Calculated properties

HSE06 predicts that Y$_{3}$GaN (space group Pm$\bar{3}$m) (-0.8% uniaxial strain along [001]) has a V/N of 21.1 Å3/atom.

LDA gives Li$_{2}$BiSbTe$_{4}$ (space group P2/m) a calculated min. direct gap of 0.876 eV.